Calculated properties

Task: estimate the r2SCAN molecular dynamics result for one impact of a neutral 5 eV H atom on bare Si(100), with buckled dimers (p(2×2)) (incident along the normal, aimed at a point 0.1 Å from the highest Si atom, on a line that passes 0.10 Å from Si at the top and 1.82 Å from Si 1.4 Å below the top, slab at 0 K) (remark: not checked against measurements; one trajectory, not a mean).
Answer: kinetic energy of the reflected hydrogen atom 4.00 eV, E_out/E_in for reflected H 79.9 %, exit angle of the scattered H from the surface normal 12 degrees and change in flight direction of the H projectile on reflection 168 degrees